First-principles data

Crystal  Case  Method  Effective coordination number of Hf  Average bond length of Hf [angstrom]  Effective coordination number of O  Average bond length of O [angstrom]
monoclinic P21/c HfO₂  epitaxial constraint: polar phase (011), biaxial strain +1%, orientation chosen by lowest energy for this phase  r2SCAN+rVV10  6.4  2.116  3.3  2.116